r2SCAN gives migration of the Cr interstitial in titanium carbide (Fm-3m, cubic) a QTAIM (Bader) net atomic charge of Cr at the saddle point of 0.84 e, a magnetic moment of Cr at the transition state of 0 μ_B, a transition-state relaxation volume of 19.0 Å3, a minimum Cr-C distance at the transition state of 1.80 Å and a minimum Cr-Ti distance at the transition state of 1.95 Å.
r2SCAN gives a Cr substitutional on Zr in zirconium diboride (P6/mmm, hexagonal) a net Bader charge of chromium of 1.05 e, a μ(Cr) of 2.69 μ_B, a defect relaxation volume of -4.7 Å3, a minimum Cr-B distance of 2.52 Å and a minimum Cr-Zr distance of 3.15 Å.
r2SCAN predicts that a Cr substitutional on Mo in molybdenum mononitride (Pnma, orthorhombic) has a net Bader charge of chromium of 1.45 e, a μ(Cr) of 2.08 μ_B, a defect relaxation volume of -2.6 Å3 and a minimum Cr-N distance of 2.09 Å.
r2SCAN predicts that vacancy-mediated Cr diffusion in ditungsten carbide (P-31m, trigonal) (on the W sublattice, in a pair with one W vacancy) has a Bader charge on Cr in the most stable configuration of 0.94 e, a magnetic moment of Cr in the lowest-energy state of 2.22 μ_B, a relaxation volume in the lowest-energy state of -6.3 Å3 and a d_min(Cr-C) in the lowest-energy configuration of 2.02 Å.
r2SCAN predicts that interstitial Cr in tantalum nitride (P-6m2, hexagonal) has a net Bader charge of chromium of 0.08 e, a μ(Cr) of 0 μ_B, a defect relaxation volume of 16.6 Å3 and a minimum Cr-N distance of 1.72 Å.